1. the intermediate in the aqueous cleavage of the Si-O bond of Si(OSiH3)2F-OSiH3 (a cluster model of SiO2) by H2F3⁻, 3 further explicit waters, etchant at 1 mol/L, associative path; at this point: adduct: B3LYP-D4/C-PCM internuclear distance of the scissile Si–O bond to the leaving group 1.679 angstrom